DFT results

1. bond scission of adsorbed Al(C₂H₅)₃I that gives Al(C₂H₅)₂I* and C₂H₅* on the Al-terminated (110) surface of Al₃Ta: r2SCAN+rVV10//rev-vdW-DF2 (remark: this method puts whole depositions too far uphill) reaction energy (each species adsorbed separately) -0.73 eV
2. reaction cyclo[C(CH2CH3)(O)CHCHCHCHCH]* → PhEt* + O* on Mo(321), PhEt: ethylbenzene: optB88-vdW//rev-vdW-DF2 (remark: not checked against measurements) reaction energy (each species adsorbed separately) -1.50 eV
3. reaction Ru(C6H6)* → Ru(cyclo[CCHCHCHCHCH])* + H* on Al-terminated RuAl(100): optB88-vdW//rev-vdW-DF2 (remark: this method puts whole depositions too far uphill) reaction energy (each species adsorbed separately) 0.95 eV
4. bare TiN(100), reaction MoOCl4 → MoOCl3* + Cl* at a full inhibitor layer of pyridine (bound by pyridine → C5H4N* + ½ H2; 4.5 per nm²), less one molecule per cell,, 1.78 nm² cell: optB88-vdW//r2SCAN+rVV10 (remark: not checked against measurements) reaction energy (from the separated reactants to the adsorbed products) -2.45 eV
5. dissociation of adsorbed NH₂ into adsorbed NH and H on the Al/Rh-terminated RhAl(110) surface: RPBE//rev-vdW-DF2 (remark: not checked against measurements) reaction energy (each species adsorbed separately) -0.10 eV
6. elementary step AlH₂(CH₃)* → AlH(CH₃)* + H* on the Al-terminated (110) surface of γ-TiAl: RPBE//rev-vdW-DF2 (remark: this method puts whole depositions too far uphill) reaction energy (each species adsorbed separately) -0.43 eV
7. the reaction Si2* → 2 Si* on Rh(211): optB88-vdW//rev-vdW-DF2 (remark: not checked against measurements; an adsorbate's atoms are at most weakly bonded to each other) reaction energy (each species adsorbed separately) -0.28 eV
8. C₂H₅(ads) → CH₃CH(ads) + H(ads) on the Ru(0001) surface: RPBE//rev-vdW-DF2 (remark: not checked against measurements) reaction energy (each species adsorbed separately) -0.38 eV
9. clean AlAs(110), reaction Mg (adatom) + Al (top layer) → Mg (top layer) + Al (adatom) (an adatom's exchange into the top layer), 1.36 nm² cell: RPBE//r2SCAN+rVV10 (remark: not checked against measurements) reaction energy 0.48 eV, reaction energy (to the product, at the best site found) -0.23 eV
10. dissociation of adsorbed SiClCH₃ into adsorbed SiCH₃ and Cl on the Co/Si-terminated CoSi(100) surface: optB88-vdW//rev-vdW-DF2 (remark: not checked against measurements) reaction energy (each species adsorbed separately) 0.15 eV
11. amorphous SiO₂ surface with an OH density of 4.1 nm⁻², reaction O-H* + Mo(NMe2)4 → O-Mo(NMe2)3* + HNMe2 (Mo(NMe2)4 = tetrakis(dimethylamido)molybdenum), lateral cell area: 1.45 nm²: r2SCAN+rVV10 (remark: not checked against measurements; one patch of a glass that a learned potential made; the slab has a lower form) reaction energy (from the separated reactants to the separated products) -1.19 eV
12. the reaction CH2NH* → CH2N* + H* on Si-terminated ZrSi2(021) (axes c < a < b): optB88-vdW//rev-vdW-DF2 (remark: not checked against measurements) reaction energy (each species adsorbed separately) -0.41 eV
13. amorphous Al₂O₃ surface with an OH density of 7.2 nm⁻², reaction O-H* + MoCl5 → O-MoCl4* + HCl at a full inhibitor layer of 1-octanethiol (bound by OctSH + OH* → C8H17S* + H2O; 4.5 per nm²), less one molecule per cell,, lateral cell area: 1.11 nm²: HSE06-D3(BJ)//r2SCAN+rVV10 (remark: not checked against measurements; one patch of a glass that a learned potential made; the slab has a lower form) reaction energy (from the separated reactants to the separated products) 0.44 eV
14. TiSi₂(131) surface step CH₂NH₂(ad) → CH₂NH(ad) + H(ad) (Strukturbericht C54, Si/Ti-terminated, cell edges a < b < c): rev-vdW-DF2 (remark: not checked against measurements) reaction energy (each species adsorbed separately) -0.12 eV
15. reaction CH₂CCHCH* + O* → CH₂CCHC* + OH* on the Ir(111) surface: r2SCAN+rVV10//rev-vdW-DF2 (remark: not checked against measurements) reaction energy (each species adsorbed separately) 0.25 eV
16. Cl atom transfer from adsorbed Al(C₂H₅)Cl to the Al-terminated Al₃Ti(110) surface, leaving Al(C₂H₅)*: RPBE//rev-vdW-DF2 (remark: this method puts whole depositions too far uphill) reaction energy (each species adsorbed separately) 0.17 eV
17. the reaction WOCl4* + AlH2* → WOCl3* + AlH2Cl* on W(110): rev-vdW-DF2 (remark: this method puts whole depositions too far uphill) reaction energy (each species adsorbed separately) -1.24 eV
18. Al(CH₃)* + H* -> Al* + CH₄* on IrAl(110) (Al/Ir termination): RPBE//rev-vdW-DF2 (remark: this method puts whole depositions too far uphill) reaction energy (each species adsorbed separately) 0.89 eV
19. Nb(110) whose terrace holds 4.9 Cl atoms per nm², etch step *NbCl3 + *Cl → NbCl4(g) (the Nb is an adatom, and takes Cl from the terrace), lateral cell area of 1.23 nm²: r2SCAN+rVV10 (remark: not checked against measurements; the open-shell product is less sure) reaction energy (to the separated products) 5.50 eV, desorption energy of the gaseous product 5.12 eV, desorption energy of the gaseous product (from its lowest adsorbed form found) 5.52 eV
20. H atom transfer from adsorbed SiHOCH₃ to the Si-terminated TaSi₂(10-12) surface, leaving SiOCH₃*: r2SCAN+rVV10//rev-vdW-DF2 (remark: not checked against measurements; the surface itself rearranges) reaction energy (each species adsorbed separately) -0.24 eV
21. a-Si₃N₄ with an areal density of 4.3 per nm² for NH₂ and 4.3 per nm² for NH, reaction N-H* + Hf(MeCp)2Me2 → N-Hf(MeCp)2Me* + CH4 (Hf(MeCp)2Me2 = dimethylbis(methylcyclopentadienyl)hafnium) at a full inhibitor layer of acetic acid (bound by AcOH + NH2* → C2H3O2* + NH3; 4.3 per nm²), lateral cell area: 1.16 nm²: ωB97M-V//r2SCAN+rVV10 (remark: not checked against measurements; a spectator ligand has slipped on or left its metal; its edge-sharing tetrahedra may be unusually reactive; one patch of a glass that a learned potential made; the slab has a lower form) reaction energy (from the separated reactants to the adsorbed products) 0.12 eV, reaction energy (from the separated reactants to the separated products) 0.01 eV
22. clean Si(001)-2×1, with one As atom in the nearest like top site that isn't bonded to the site, reaction AsH3(g) → AsH2* + H* (dissociative adsorption) at the two atoms of one dimer (bare Si and bare Si), 2.36 nm² cell: HSE06-D3(BJ)//r2SCAN+rVV10 (remark: not checked against measurements) reaction energy (from the separated reactants to the product) -2.65 eV
23. α-AlF₃(01-12) with one extra AlF₃ formula unit, ligand transfer F* + AlCl(CH3)2 → CH3* + AlFCl(CH3), which hands CH3 to the added Al atom (originally bonded to 5 F; already with 2 CH3 in place of as many F), lateral cell area of 1.92 nm²: rev-vdW-DF2//r2SCAN+rVV10 (remark: not checked against measurements; other bonds change too) reaction energy (from the separated reactants to the separated products) 0.10 eV, reaction energy (from the separated reactants to the adsorbed products, before desorption) -1.45 eV, desorption energy of the gaseous product 1.55 eV
24. bare Si(100), with buckled dimers (p(2×2)), reaction InMe3 → InMe2* + Me* (dissociative adsorption), periodic cell with a 1.18 nm² cross section: HSE06-D3(BJ)//r2SCAN+rVV10 (remark: not checked against measurements) reaction energy (from the separated reactants to the product) -3.24 eV, reaction energy (from the separated reactants to the product, at the best site found) -3.36 eV